Relaxed structures from a DFT study of Fe on Ge's site in Ge (Fd-3m)

They can include metastable forms and reference structures, such as a clean host or a free molecule. Learned potentials proposed many of the starting structures, and made any amorphous part.

A periodic cell (FeGe255, charge -1, net moment 5 μB), relaxed in r2SCAN:
256
Lattice="-11.3521 11.3521 11.3521 11.3521 -11.3521 11.3521 11.3521 11.3521 -11.3521" pbc="T T T"
Ge 11.348 11.353 -8.515
Ge 12.771 7.099 -7.099
Ge 9.93 9.932 -7.096
Ge 7.1 12.767 -7.089
Ge 8.512 5.678 -5.678
Ge 14.188 5.681 -5.681
Ge 11.35 8.515 -5.677
Ge 8.519 11.353 -5.67
Ge 5.677 14.191 -5.678
Ge 7.094 4.257 -4.257
Ge 12.774 4.263 -4.263
Ge 18.445 4.255 -4.255
Ge 9.933 7.095 -4.257
Ge 15.609 7.092 -4.256
Ge 7.093 9.932 -4.259
Ge 2.837 2.835 -2.835
Ge 8.516 2.839 -2.839
Ge 14.166 2.833 -2.833
Ge 19.859 2.833 -2.833
Ge 5.674 5.677 -2.839
Ge 11.35 5.674 -2.839
Ge 17.022 5.669 -2.833
Ge 8.512 8.515 -2.839
Ge 14.188 8.511 -2.837
Ge 5.675 11.353 -2.841
Ge 2.839 14.189 -2.841
Ge 1.416 1.417 -1.417
Ge 7.1 1.418 -1.417
Ge 12.798 1.392 -1.392
Ge 18.431 1.418 -1.417
Ge 15.607 4.241 -1.417
Ge 4.257 4.257 -1.418
Ge 9.926 4.263 -1.415
Ge 1.419 7.095 -1.42
Ge 7.09 7.099 -1.419
Ge 12.772 7.089 -1.417
Ge 4.255 9.935 -1.421
Ge 9.933 9.932 -1.418
Ge 1.42 12.77 -1.421
Ge 7.094 12.771 -1.42
Ge 4.256 15.609 -1.42
Ge 1.417 18.447 -1.418
Ge 2.837 0 0
Ge 8.524 0 0
Fe 14.189 0 0
Ge 19.855 0 0
Ge -0.004 2.837 0.001
Ge 5.678 2.837 -0.001
Ge 11.356 2.833 -0.023
Ge 17.023 2.833 0.024
Ge 2.837 5.676 0
Ge 8.508 5.681 -0.001
Ge 14.189 5.666 0
Ge 0.003 8.517 0
Ge 5.672 8.517 0
Ge 11.352 8.511 -0.001
Ge 2.837 11.352 0
Ge 8.513 11.352 0
Ge 0.003 14.187 0
Ge 5.672 14.187 0
Ge 2.837 17.028 0
Ge 1.416 -1.418 1.418
Ge 7.1 -1.418 1.418
Ge 12.798 -1.392 1.392
Ge 18.431 -1.418 1.418
Ge 4.258 1.417 1.418
Ge 9.948 1.417 1.418
Ge 15.581 1.392 1.392
Ge 21.279 1.418 1.418
Ge 12.772 4.241 1.418
Ge 1.417 4.257 1.419
Ge 7.097 4.256 1.42
Ge -1.415 7.099 1.419
Ge 4.256 7.095 1.42
Ge 9.934 7.092 1.42
Ge 15.607 7.089 1.418
Ge 1.42 9.935 1.421
Ge 7.094 9.933 1.42
Ge -1.419 12.771 1.42
Ge 4.255 12.769 1.421
Ge 1.419 15.609 1.42
Ge 7.09 15.605 1.419
Ge 2.837 -2.835 2.835
Ge 8.516 -2.839 2.84
Ge 14.166 -2.833 2.834
Ge 19.859 -2.833 2.833
Ge 5.678 -0.001 2.838
Ge 11.356 -0.024 2.834
Ge 17.023 0.024 2.834
Ge -2.841 2.839 2.84
Ge 2.837 2.835 2.835
Ge 8.52 2.833 2.833
Ge 14.213 2.833 2.834
Ge 0 5.677 2.84
Ge 5.677 5.674 2.837
Ge 11.357 5.669 2.833
Ge -2.837 8.515 2.84
Ge 2.839 8.515 2.841
Ge 8.515 8.513 2.837
Ge 14.191 8.511 2.838
Ge 0 11.353 2.841
Ge 5.675 11.351 2.841
Ge 2.836 14.189 2.841
Ge 8.512 14.189 2.84
Ge -0.002 17.03 2.837
Ge 5.674 17.027 2.84
Ge 15.607 -1.418 4.241
Ge 12.772 1.417 4.241
Ge 7.095 -4.257 4.257
Ge 12.774 -4.263 4.263
Ge 18.445 -4.255 4.255
Ge 4.257 -1.419 4.257
Ge 9.926 -1.415 4.263
Ge 1.417 1.419 4.257
Ge 7.097 1.419 4.256
Ge -1.42 4.257 4.257
Ge 4.256 4.253 4.253
Ge 9.934 4.255 4.255
Ge 15.605 4.263 4.263
Ge -4.258 7.095 4.257
Ge 1.418 7.096 4.26
Ge 7.094 7.095 4.257
Ge 12.77 7.092 4.256
Ge -1.419 9.933 4.26
Ge 4.255 9.934 4.263
Ge 9.937 9.933 4.253
Ge 1.42 12.77 4.263
Ge 7.093 12.772 4.26
Ge -1.42 15.609 4.257
Ge 4.257 15.608 4.26
Ge 8.512 -5.678 5.678
Ge 14.188 -5.682 5.682
Ge 5.674 -2.84 5.678
Ge 11.35 -2.839 5.674
Ge 17.022 -2.833 5.669
Ge 2.837 0 5.676
Ge 8.508 -0.002 5.682
Ge 14.189 0 5.666
Ge 0 2.839 5.678
Ge 5.677 2.837 5.675
Ge 11.357 2.833 5.669
Ge -2.837 5.678 5.678
Ge 2.839 5.67 5.671
Ge 8.515 5.674 5.675
Ge 14.191 5.681 5.682
Ge -5.675 8.515 5.678
Ge 0.004 8.519 5.683
Ge 5.677 8.513 5.679
Ge 11.352 8.513 5.675
Ge -2.844 11.353 5.671
Ge 2.837 11.352 5.686
Ge 8.519 11.351 5.671
Ge -0.002 14.191 5.679
Ge 5.67 14.185 5.683
Ge 12.771 -7.099 7.1
Ge 9.932 -4.257 7.095
Ge 15.609 -4.256 7.093
Ge 1.419 -1.42 7.096
Ge 7.09 -1.419 7.1
Ge 12.772 -1.418 7.09
Ge -1.415 1.419 7.1
Ge 4.256 1.42 7.096
Ge 9.934 1.419 7.093
Ge 15.607 1.418 7.09
Ge -4.258 4.257 7.095
Ge 1.418 4.26 7.097
Ge 7.094 4.257 7.095
Ge 12.77 4.256 7.093
Ge -7.096 7.099 7.1
Ge -1.418 7.097 7.097
Ge 4.253 7.089 7.089
Ge 9.932 7.095 7.095
Ge -4.255 9.933 7.097
Ge 1.42 9.934 7.111
Ge 7.1 9.937 7.089
Ge -7.095 12.771 7.096
Ge -1.426 12.767 7.089
Ge 4.255 12.77 7.111
Ge 9.93 12.772 7.097
Ge 11.35 -5.678 8.515
Ge 8.512 -2.839 8.515
Ge 14.188 -2.837 8.511
Ge 0.003 0 8.518
Ge 5.672 0 8.518
Ge 11.352 -0.001 8.511
Ge -2.837 2.839 8.515
Ge 2.839 2.841 8.515
Ge 8.515 2.837 8.513
Ge -5.675 5.678 8.515
Ge 0.005 5.683 8.519
Ge 5.677 5.678 8.513
Ge 11.352 5.675 8.513
Ge -8.515 8.517 8.518
Ge -2.832 8.519 8.519
Ge 2.861 8.519 8.519
Ge 8.511 8.513 8.513
Ge 5.671 11.329 8.519
Ge -5.674 11.353 8.515
Ge 0.004 11.376 8.519
Ge 11.348 11.351 8.515
Ge 9.93 -7.096 9.933
Ge 7.093 -4.26 9.933
Ge 4.255 -1.421 9.935
Ge 9.933 -1.419 9.932
Ge 1.42 1.421 9.935
Ge 7.094 1.42 9.934
Ge -1.418 4.26 9.933
Ge 4.255 4.263 9.935
Ge 9.937 4.253 9.933
Ge -4.255 7.096 9.933
Ge 1.42 7.111 9.935
Ge 7.1 7.089 9.937
Ge -7.094 9.935 9.935
Ge -1.404 9.934 9.935
Ge 9.927 9.934 9.935
Ge 4.229 9.96 9.961
Ge 5.671 8.519 11.329
Ge 8.519 -5.671 11.354
Ge 5.675 -2.841 11.354
Ge 2.837 0 11.352
Ge 8.513 0 11.352
Ge 0 2.841 11.354
Ge 5.675 2.841 11.351
Ge -2.844 5.67 11.354
Ge 2.837 5.686 11.352
Ge 8.519 5.67 11.351
Ge -5.674 8.515 11.354
Ge 0.004 8.519 11.376
Ge 11.348 8.515 11.351
Ge 7.1 -7.089 12.768
Ge 1.42 -1.421 12.77
Ge 7.094 -1.42 12.771
Ge -1.419 1.42 12.771
Ge 4.255 1.421 12.77
Ge 1.42 4.263 12.77
Ge 7.093 4.26 12.772
Ge -7.095 7.095 12.771
Ge -1.426 7.089 12.768
Ge 4.255 7.111 12.77
Ge 9.93 7.096 12.772
Ge 5.677 -5.678 14.192
Ge 0.003 0 14.187
Ge 5.672 0 14.187
Ge 2.836 2.841 14.19
Ge 8.512 2.839 14.189
Ge -0.002 5.678 14.192
Ge 5.67 5.683 14.185
Ge 4.256 -1.42 15.609
Ge 1.419 1.42 15.609
Ge 7.09 1.419 15.605
Ge -1.42 4.257 15.609
Ge 4.257 4.26 15.608
Ge 2.837 0 17.028
Ge -0.002 2.837 17.03
Ge 5.674 2.839 17.027
Ge 1.417 -1.419 18.448

A periodic cell (FeGe255, charge -2, net moment 4 μB), relaxed in r2SCAN:
256
Lattice="-11.3521 11.3521 11.3521 11.3521 -11.3521 11.3521 11.3521 11.3521 -11.3521" pbc="T T T"
Ge 11.345 11.354 -8.516
Ge 12.771 7.103 -7.102
Ge 9.926 9.933 -7.098
Ge 8.51 5.679 -5.679
Ge 14.185 5.687 -5.684
Ge 11.348 8.517 -5.68
Ge 8.515 11.357 -5.674
Ge 7.097 4.256 -4.255
Ge 12.78 4.269 -4.263
Ge 18.443 4.255 -4.253
Ge 9.932 7.097 -4.257
Ge 7.091 9.933 -4.263
Ge 7.093 15.608 -4.259
Ge 2.837 2.832 -2.831
Ge 8.521 2.842 -2.838
Ge 14.148 2.835 -2.826
Ge 19.852 2.829 -2.827
Ge 5.674 5.679 -2.84
Ge 11.348 5.676 -2.841
Ge 17.019 5.667 -2.829
Ge 8.509 8.517 -2.841
Ge 14.188 8.51 -2.837
Ge 5.673 11.354 -2.844
Ge 1.415 1.416 -1.415
Ge 7.106 1.418 -1.416
Ge 12.823 1.375 -1.366
Ge 18.417 1.421 -1.412
Ge 15.607 4.236 -1.417
Ge 4.259 4.256 -1.418
Ge 9.926 4.269 -1.409
Ge 1.419 7.096 -1.421
Ge 7.087 7.103 -1.418
Ge 12.772 7.088 -1.417
Ge 4.253 9.936 -1.422
Ge 9.932 9.932 -1.419
Ge 1.422 12.768 -1.422
Ge 7.092 12.77 -1.421
Ge 4.256 15.608 -1.421
Ge 1.416 18.448 -1.418
Ge 2.837 0 0
Ge 8.534 0 0
Fe 14.19 0 0.001
Ge 19.845 0 0
Ge 5.682 2.837 -0.001
Ge 11.363 2.835 -0.041
Ge 17.016 2.835 0.042
Ge 2.837 5.676 0
Ge 8.505 5.687 -0.004
Ge 14.189 5.662 0
Ge 0.006 8.52 0.001
Ge 5.669 8.52 0
Ge 11.352 8.51 -0.001
Ge 2.837 11.352 0
Ge 8.512 11.352 0
Ge 0.006 14.184 0
Ge 5.669 14.184 0.001
Ge 2.837 17.028 0
Ge 1.415 -1.416 1.416
Ge 7.106 -1.418 1.417
Ge 4.26 1.416 1.416
Ge 9.962 1.421 1.413
Ge 15.557 1.375 1.367
Ge 21.272 1.418 1.417
Ge 12.772 4.236 1.418
Ge 1.416 4.256 1.419
Ge 7.1 4.257 1.42
Ge -1.412 7.103 1.419
Ge 4.256 7.096 1.422
Ge 9.933 7.093 1.421
Ge 15.607 7.088 1.418
Ge 1.422 9.936 1.423
Ge 7.092 9.934 1.422
Ge -1.417 12.77 1.422
Ge 4.253 12.768 1.423
Ge 1.419 15.608 1.422
Ge 7.087 15.601 1.419
Ge 2.837 -2.832 2.832
Ge 19.852 -2.829 2.828
Ge 5.682 -0.002 2.836
Ge 11.371 -0.031 2.819
Ge 17.008 0.031 2.819
Ge 2.838 2.832 2.832
Ge 8.527 2.829 2.828
Ge 14.231 2.835 2.826
Ge 19.858 2.842 2.839
Ge 0 5.678 2.841
Ge 5.678 5.674 2.837
Ge 11.36 5.667 2.83
Ge -2.834 8.517 2.842
Ge 2.839 8.515 2.845
Ge 8.515 8.513 2.838
Ge 14.191 8.51 2.838
Ge 5.673 11.35 2.845
Ge 0.002 11.354 2.845
Ge -2.84 14.191 2.838
Ge 2.836 14.189 2.845
Ge 8.509 14.187 2.842
Ge -0.003 17.031 2.837
Ge 5.674 17.026 2.841
Ge 15.602 -1.421 4.228
Ge 12.777 1.421 4.228
Ge 4.256 4.249 4.25
Ge 7.097 -4.256 4.256
Ge 18.443 -4.255 4.254
Ge 4.259 -1.418 4.255
Ge 9.935 -1.41 4.255
Ge 1.416 1.418 4.255
Ge 7.101 1.419 4.254
Ge 18.444 1.41 4.255
Ge -1.422 4.256 4.256
Ge 9.936 4.255 4.254
Ge 15.599 4.269 4.264
Ge -4.257 7.097 4.258
Ge 1.418 7.095 4.263
Ge 7.093 7.096 4.26
Ge 12.769 7.093 4.257
Ge -1.416 9.933 4.264
Ge 4.254 9.934 4.27
Ge 9.935 9.935 4.255
Ge 1.421 12.77 4.27
Ge 7.091 12.771 4.264
Ge -1.418 15.608 4.26
Ge 4.257 15.609 4.263
Ge 8.51 -5.679 5.68
Ge 14.185 -5.687 5.685
Ge 5.675 -2.839 5.678
Ge 11.351 -2.842 5.669
Ge 17.017 -2.829 5.663
Ge 2.837 0 5.675
Ge 8.512 -0.005 5.678
Ge 14.189 0 5.656
Ge 0 2.839 5.678
Ge 5.679 2.835 5.672
Ge 11.362 2.829 5.663
Ge 17.028 2.842 5.669
Ge -2.836 5.679 5.68
Ge 2.842 5.665 5.668
Ge 8.517 5.673 5.673
Ge 14.194 5.687 5.685
Ge -5.673 8.517 5.681
Ge 0.01 8.523 5.69
Ge 5.676 8.51 5.684
Ge 11.352 8.513 5.675
Ge 8.515 11.347 5.675
Ge -2.84 11.357 5.675
Ge 2.837 11.352 5.697
Ge -5.677 14.191 5.675
Ge -0.001 14.194 5.684
Ge 5.665 14.181 5.69
Ge 12.771 -7.103 7.103
Ge 4.258 -4.26 7.096
Ge 9.934 -4.256 7.093
Ge 15.609 -4.257 7.09
Ge 1.418 -1.42 7.095
Ge 7.092 -1.417 7.098
Ge 12.773 -1.418 7.083
Ge -1.417 1.417 7.098
Ge 4.256 1.42 7.095
Ge 9.936 1.419 7.089
Ge 15.606 1.418 7.083
Ge 1.417 4.259 7.096
Ge 7.095 4.255 7.095
Ge 12.77 4.257 7.09
Ge -7.096 7.103 7.103
Ge -1.416 7.097 7.099
Ge 4.247 7.083 7.089
Ge 9.93 7.096 7.097
Ge -4.251 9.933 7.099
Ge 1.425 9.931 7.125
Ge 7.092 9.942 7.098
Ge -7.093 12.77 7.098
Ge -1.417 12.762 7.098
Ge 4.25 12.773 7.125
Ge 9.926 12.771 7.099
Ge 11.349 -5.679 8.516
Ge 8.512 -2.839 8.515
Ge 14.188 -2.837 8.508
Ge 0.002 0 8.517
Ge 5.673 0 8.517
Ge 11.354 -0.002 8.508
Ge -2.837 2.839 8.515
Ge 2.839 2.842 8.515
Ge 8.518 2.835 8.511
Ge 14.191 2.837 8.508
Ge -5.674 5.678 8.516
Ge 0.008 5.685 8.523
Ge 5.679 5.676 8.511
Ge 11.353 5.674 8.512
Ge -8.514 8.52 8.521
Ge -2.825 8.523 8.525
Ge 2.879 8.517 8.527
Ge 8.506 8.51 8.514
Ge 5.656 11.321 8.534
Ge 11.345 11.35 8.517
Ge -5.67 11.354 8.517
Ge 0.019 11.383 8.534
Ge 9.927 -7.095 9.933
Ge 7.094 -4.26 9.932
Ge 4.255 -1.421 9.935
Ge 9.935 -1.418 9.931
Ge 1.42 1.421 9.935
Ge 7.095 1.42 9.934
Ge 9.94 4.249 9.934
Ge -1.419 4.259 9.932
Ge 4.255 4.264 9.935
Ge -4.252 7.095 9.933
Ge 1.42 7.116 9.935
Ge 7.101 7.083 9.943
Ge -7.092 9.936 9.937
Ge -1.39 9.931 9.94
Ge 9.92 9.934 9.936
Ge 4.204 9.977 9.986
Ge 8.522 5.665 11.348
Ge 5.663 8.517 11.311
Ge 11.345 -8.515 11.354
Ge 8.522 -5.665 11.357
Ge 5.675 -2.842 11.354
Ge 2.837 0 11.353
Ge 8.515 0 11.353
Ge 0 2.842 11.354
Ge 5.675 2.842 11.351
Ge -2.847 5.665 11.357
Ge 2.837 5.69 11.353
Ge -5.67 8.515 11.354
Ge 0.011 8.517 11.394
Ge 11.345 8.515 11.351
Ge 1.47 9.977 12.719
Ge 7.101 -7.083 12.762
Ge 1.42 -1.421 12.77
Ge 7.095 -1.42 12.772
Ge -1.42 1.42 12.771
Ge 4.255 1.421 12.77
Ge 1.42 4.264 12.77
Ge 7.094 4.259 12.773
Ge -7.093 7.096 12.771
Ge -1.426 7.083 12.762
Ge 4.255 7.116 12.77
Ge 9.927 7.095 12.772
Ge 7.065 9.931 12.765
Ge 5.679 -5.676 14.194
Ge 0.002 0 14.188
Ge 5.673 0 14.188
Ge 2.836 2.842 14.19
Ge -0.004 5.676 14.194
Ge 5.667 5.685 14.182
Ge -2.831 8.51 14.191
Ge 2.796 8.517 14.179
Ge 4.256 -1.42 15.61
Ge 1.418 1.42 15.61
Ge 7.092 1.417 15.607
Ge -1.42 4.255 15.61
Ge 4.258 4.259 15.609
Ge 1.428 7.083 15.616
Ge 2.837 0 17.03
Ge -0.004 2.835 17.033
Ge 1.416 -1.418 18.45
